First-principles data

CsK2Cl3 in P-3m1 by PET-MAD-S 1.6+D3(BJ) (machine-learned potential) -> lowest zone-centre optic mode frequency (negative when imaginary) 58.79 cm-1
ordered Sr0.2Ca0.8O in C2/m, (001) plane strained biaxially by -0.8% by PBEsol -> lowest zone-centre optic mode frequency (negative when imaginary) 132.2 cm-1, relative permittivity ε_r (electronic contribution, averaged over directions) 3.872, long-wavelength refractive index n_∞ averaged over polarisation directions 1.968
CaHg2Sb2 in P-3m1 by LDA -> lowest zone-centre optic mode frequency (negative when imaginary) 28.13 cm-1
HfTi4S3Se7 in P3m1, constrained to the HfSn4S3Se7 lattice by r²SCAN+D3(BJ) -> lowest zone-centre optic mode frequency (negative when imaginary) -35.12 cm-1
BaNiSnGe2 (barium nickel tin germanide) in I4mm by HSE06 -> lowest zone-centre optic mode frequency (negative when imaginary) 88.21 cm-1
ordered Sn0.875Si0.125 in R3m, (11-20) plane strained biaxially by -0.75% by r2SCAN -> lowest zone-centre optic mode frequency (negative when imaginary) 30.95 cm-1
Ca3ZnO4 (calcium zinc oxide) in Pm by PBEsol -> lowest zone-centre optic mode frequency (negative when imaginary) 64.38 cm-1, relative permittivity ε_r (electronic contribution, averaged over directions) 3.777, long-wavelength refractive index n_∞ averaged over polarisation directions 1.943
LaFeF6 (lanthanum iron fluoride) in Fm-3m, (110) plane strained biaxially by -1.6% by PET-OMat-S (machine-learned potential) -> lowest zone-centre optic mode frequency (negative when imaginary) -53.18 cm-1
Hf2PtNiGe2 in R3m, on the lattice of Ti2PtNiGe2 by PBEsol -> lowest zone-centre optic mode frequency (negative when imaginary) 97.51 cm-1
Rb2VCl3F in Immm by CHGNet 0.3.0 (machine-learned potential) (remark: not the ground state) -> lowest zone-centre optic mode frequency (negative when imaginary) 20.28 cm-1
LaCr2Si2C in P4/mmm, +1% uniaxial strain along [001] by SevenNet-0 (machine-learned potential) -> lowest zone-centre optic mode frequency (negative when imaginary) 104.1 cm-1
Sn3TeSe5 in R3 by r²SCAN+rVV10 -> lowest zone-centre optic mode frequency (negative when imaginary) 58.37 cm-1